Simulation summary

DFT-r2SCAN gives trigonal MgLa3Al2 (10-10) (P-3m1) (9.3 Å film) an average distance from each atom to its closest neighbor of 3.231 Å, a slab thickness between the outermost nuclei of 7.662 Å and a shortest interatomic distance of 3.157 Å. rVV10 predicts that a 2D form of monoclinic Hf2Zr2S5Te3 (Pm) (2 layers) (remark: doubtful) has a vacuum work function of 5.18 eV. DFT-r2SCAN predicts that monoclinic IrAg2Zn5 (C2/m) has a mean density of states in a window of roughly ±0.4 eV centred on EF of 0.272 states/eV per atom. DFT-HSE06 gives the (110) surface of HgZn2S3 (Cmc21) (7.6 Å film) an average distance from each atom to its closest neighbor of 2.311 Å, a slab thickness between the outermost nuclei of 7.017 Å and a shortest interatomic distance of 2.237 Å. r2SCAN+SOC predicts that bcc tantalum has a mean density of states in a window of roughly ±0.4 eV centred on EF of 1.299 states/eV per atom. DFT-PBEsol gives trigonal CeAl2Ge2 (11-20) (P-3m1) (8.5 Å film) a specific surface energy of 1.08 J/m^2. DFT-HSE06 predicts that monoclinic La3AuO6 (P2/m) has a 50th-percentile optical transition energy of 9.299 eV. DFT-r2SCAN predicts that tetragonal ordered Mg2.5Zn0.5Cu2 (101) (P4/mmm) (9.2 Å film) has an average distance from each atom to its closest neighbor of 2.671 Å, a slab thickness between the outermost nuclei of 8.737 Å and a shortest interatomic distance of 2.541 Å. MACE-MPA-0 (machine-learned potential) gives orthorhombic Sc2WBiO8 (010) (Cmmm) (3.4 Å film) a specific surface energy of 0.91 J/m^2. PBEsol+D3(BJ) gives the (001) surface of CaMgAuAl (C2/m) (22.7 Å film) (remark: doubtful) a mean density of states in a window of roughly ±0.2 eV centred on EF of 0.528 states/eV per atom. r2SCAN+rVV10 predicts that the neutral Va_O defect (site 3 of 4) in triclinic sodium orthotitanate (Na4TiO4) (P-1) (36-atom cell, from the pure elements) has a formation energy E_f of 6.13 eV. DFT-r2SCAN gives the neutral La_Fe defect in tetragonal LaFeCoB2 (I-4m2) (25-atom cell) (remark: doubtful: the average over energy may be far from the value at the Fermi level itself, and can even change the other way) a mean density of states in a window of roughly ±0.4 eV centred on EF of 0.510 states/eV per atom.